## RuSi in Pm-3m, antisite disorder, long-range order parameter 0.91, where 1 is ordered and 0 random
PBEsol results
closest Ru···Ru contact: 2.44 Å
smallest separation between any ruthenium atom and its nearest silicon neighbour: 2.25 Å
closest Si···Si contact: 2.21 Å